Computed values

bulk diffusion of W in Ir
functional: DFT-PBEsol
remark: the same calculation in r2SCAN missed its lab check
activation energy for migration of the W–vacancy pair on Ir sites: 3.34 eV